Calculated properties

Within r²SCAN, the Y-Al pair (YHf–AlHf) in ordered Hf0.5Zr0.5O2 in Pc, #7 (defect with net charge -2 in the polar orthorhombic polymorph, (001) planes occupied alternately by hafnium and zirconium) is found to have a q_Bader(O) for one atom 1.2 Å from the defect center of -1.40 e, a q_Bader(O) for one atom 1.4 Å from the defect center of -1.43 e, a q_Bader(O) for one atom 2.3 Å from the defect center of -1.39 e, an average Bader charge of 2 O atoms 2.8 Å from the defect center of -1.36 e, a q_Bader(Zr) for one atom 2.9 Å from the defect center of 2.65 e and an average Bader charge of 2 O atoms 2.9 Å from the defect center of -1.40 e.
Within r2SCAN on r2SCAN+rVV10 geometries, a surface O atom (bonded to 2 H and Zn; donating an H bond to F, donating an H bond to O; 0.6 Å above the adsorbate-free surface's top heavy atom) beside reacted ClF3 (split into ClF2 (on O and Zn) and F (on Zn)) on hydroxylated wurtzite ZnO(0001) surface with 5.6 OH per nm² in bridge sites (at a coverage of 0.92/nm²) (remark: the slab has an unscreened polarization field; other products may be lower) is found to have a Bader atomic charge q(O) in the electronic ground state of -1.36 e and a net Bader charge of the core-ionized oxygen atom, core-hole charge included of -0.85 e.
A surface O atom (bonded to H and Al, and to Mo of the adsorbate; 0.6 Å below the adsorbate-free surface's top heavy atom) beside reacted Mo(NtBu)2(NMe2)2 (turned into C12H31MoN4 (with H from the slab, on O)) on a-Al2O3 (7.2 OH/nm²) (at a coverage of 0.45/nm²) was studied in r2SCAN on r2SCAN+rVV10 geometries (remark: one small patch, and a learned potential made the glass; the surface is metastable, as it has a lower form; other products may be lower), where its Bader atomic charge q(O) in the electronic ground state equals -1.38 e and its net Bader charge of the core-ionized oxygen atom, core-hole charge included equals -0.89 e.
A surface O atom (bonded to 2 Hf, and to Al of the adsorbate; 0.1 Å below the adsorbate-free surface's top heavy atom; one of 2 alike) beside intact adsorbed AlCl3 on bare m-HfO2(001) surface (at a coverage of 0.95/nm²) was studied in r2SCAN on r2SCAN+rVV10 geometries (remark: the surface is metastable, as it has a lower form; at best metastable, as a reacted form is lower), where its Bader atomic charge q(O) in the electronic ground state equals -1.46 e, its net Bader charge of the core-ionized oxygen atom, core-hole charge included equals -0.86 e and its range of initial-state O 1s core-level shifts among like atoms (max − min) equals 0.11 eV.
Within r²SCAN, Si on La's site next to Zr on La's site in hexagonal La2O3 in P-3m1 (charge +2) is found to have a q_Bader(O) for one atom 0.9 Å from the defect center of -1.54 e, a q_Bader(O) for one atom 2.1 Å from the defect center of -1.55 e, an average Bader charge of 2 O atoms 2.6 Å from the defect center of -1.37 e, a q_Bader(O) at 2.9 Å from the defect centre (mean of 2 atoms, lower-valued of 2 distinct sets there) of -1.55 e, a q_Bader(O) at 2.9 Å from the defect centre (mean of 2 atoms, higher-valued of 2 distinct sets there) of -1.41 e and an average Bader charge of 2 La atoms 3.2 Å from the defect center of 2.10 e.
The Ti-Ca pair (TiZr–CaZr) in monoclinic ZrO2 in P21/c, #14 (charge state -2) was studied in r²SCAN, where its q_Bader(O) for one atom 3.1 Å from the defect center equals -1.30 e, its q_Bader(O) for one atom 3.2 Å from the defect center equals -1.35 e, its q_Bader(O) for one atom 3.3 Å from the defect center equals -1.32 e, its q_Bader(O) for one atom 3.6 Å from the defect center equals -1.34 e, its q_Bader(O) for one atom 3.9 Å from the defect center equals -1.35 e and its q_Bader(O) for one atom 4.1 Å from the defect center equals -1.34 e.
An O atom (in C2CoNO3; bonded to N) of the adsorbed product of the step Co(CO)3(NO) → Co(CO)2(NO)* + CO on β-Si3N4(0001) (6.0 NH2/nm², 6.0 NH/nm²) (at a coverage of 0.67/nm²) was studied in r2SCAN on r2SCAN+rVV10 geometries (remark: the product may have lower forms; less sure, as electrons probably drifted into a level that the hole pulls down), where its net Bader charge of the core-ionized oxygen atom, core-hole charge included equals -0.42 e and its change in adsorbate Bader electron population from the ground state to the core-hole state (overestimates electron transfer) equals 0.22.
An O atom (in Cl2HOV; bonded to H and V; accepting an H bond from O) of the adsorbed product of the step O-VCl3* + H2O + H2O → O-VCl2(OH)* + HCl + H2O (earlier: VCl4 binds at O-H and loses Cl as HCl) on (101)-oriented α-cristobalite SiO2 with a single-silanol surface concentration of 4.9 × 10¹⁴ cm⁻² (at a coverage of 0.61/nm²) was studied in r2SCAN on r2SCAN+rVV10 geometries (remark: the product may have lower forms), where its Bader atomic charge q(O) in the electronic ground state equals -1.16 e, its net Bader charge of the core-ionized oxygen atom, core-hole charge included equals -0.75 e and its change in adsorbate Bader electron population from the ground state to the core-hole state (overestimates electron transfer) equals 0.22.